Simulation summary

With DFT-r2SCAN, we obtain for the (100) surface of MgFeCr4O8 (space group F-43m) (remark: may be polar) a surface energy γ of 1.77 J/m^2.
With DFT-r2SCAN, we obtain for the (100) surface plane of dizinc titanate (Zn2TiO4) (space group C2/m) a surface energy γ of 0.65 J/m^2.
With DFT-r2SCAN, we obtain for the La2Pt4Cu3(151) surface (space group Cmce) a surface energy γ of 1.27 J/m^2.
With r2SCAN+rVV10, we obtain for the RbSbBrF3(02-1) surface (space group P-1) a surface energy γ of 0.26 J/m^2.
With DFT-r2SCAN, we obtain for the Li3Ni4Cu(101) surface (space group Pmna) a surface energy γ of 1.26 J/m^2.
With DFT-r2SCAN, we obtain for the YMgCd(21-30) surface (space group P-62m) a surface energy γ of 1.09 J/m^2.
Calculations on the Rb3SbSe4(100) surface (space group Pnma) with r2SCAN+rVV10 yield a surface energy γ of 0.31 J/m^2.
Calculations on the Ni7Zn6Ge2(111) surface (space group Fd-3m) (no spin) with DFT-r2SCAN yield a surface energy γ of 1.66 J/m^2.
Calculations on the MgTeO4(11-1) surface (space group P2/c) with DFT-r2SCAN yield a surface energy γ of 0.97 J/m^2.
Calculations on the (103) surface of BaLa2O2 (space group I4/mmm) with DFT-r2SCAN yield a surface energy γ of 0.45 J/m^2.
With DFT-r2SCAN, we obtain for the (112) surface of BaAgGa6 (space group P4/mmm) a surface energy γ of 0.87 J/m^2.
Calculations on the La6ZnSi2(101) surface (space group Ama2) with DFT-r2SCAN yield a surface energy γ of 0.84 J/m^2.
With r2SCAN+rVV10, we obtain for the MgCdSn2P4(211) surface (space group I-4) a surface energy γ of 0.90 J/m^2.
Calculations on the spinel CuCr2Se4(210) surface with DFT-r2SCAN yield a surface energy γ of 0.78 J/m^2.
Calculations on the Hg2Cd2ZnSe5(42-3) surface (space group C2) with r2SCAN+rVV10 yield a surface energy γ of 0.42 J/m^2.
With DFT-r2SCAN, we obtain for the θ-aluminium oxide(100) surface (space group C2/m) a surface energy γ of 0.81 J/m^2. As measured, Al2O3 (phase not stated) has a mean surface energy of 0.905 J/m² (face).
Calculations on the Ag4CdGe2S7(11-1) surface (space group Cc) with r2SCAN+rVV10 yield a surface energy γ of 0.43 J/m^2.
Calculations on the (010) surface of MgHgSe2 (space group Pmn21) with DFT-r2SCAN yield a surface energy γ of 0.21 J/m^2.
Calculations on the (0001) surface of CaAl2Ge2O8 (space group P-3) (another cut) with DFT-r2SCAN (remark: may be polar) yield a surface energy γ of 2.39 J/m^2.
Calculations on the (0001) surface of Ba6PtCu (space group R-3) with DFT-r2SCAN yield a surface energy γ of 0.39 J/m^2.
Calculations on the SnGeO4(110) surface (space group Cmmm) with DFT-r2SCAN yield a surface energy γ of 1.29 J/m^2.
With DFT-r2SCAN, we obtain for the Ca3Ni4Si4(105) surface (space group Immm) (no spin) a surface energy γ of 1.19 J/m^2.
Calculations on the CuCdGaS3(011) surface (space group C222_1) with r2SCAN+rVV10 yield a surface energy γ of 0.64 J/m^2.
Calculations on the Ca2SnGe2(211) surface (space group P4/mbm) with DFT-r2SCAN yield a surface energy γ of 0.68 J/m^2.
Calculations on the V3N2(111) surface (space group Pmn2_1) with DFT-PBEsol yield a surface energy γ of 2.75 J/m^2.
With DFT-r2SCAN, we obtain for the Sc3Mo4(10-14) surface (space group R-3m) a surface energy γ of 1.71 J/m^2.
With r2SCAN+rVV10, we obtain for the Na2PdS2(001) surface (space group Cmc2_1) a surface energy γ of 0.41 J/m^2.
Calculations on the CaBi3O6(01-12) surface (space group R-3) with DFT-r2SCAN (remark: perhaps lowered by a distortion) yield a surface energy γ of 0.28 J/m^2.
With DFT-r2SCAN, we obtain for the Zn2SnGeP4(110) surface (space group I-4) a surface energy γ of 0.85 J/m^2.
Calculations on the Sn2MoO6(211) surface (space group P4_2/mnm) with DFT-r2SCAN yield a surface energy γ of 0.83 J/m^2.
Calculations on the Ba4SnSb(110) surface (space group I4_1/amd) with DFT-r2SCAN yield a surface energy γ of 0.45 J/m^2.
Calculations on the β-arsenic(III) telluride(0001) surface (space group R-3m) with r2SCAN+rVV10 yield a surface energy γ of 0.18 J/m^2.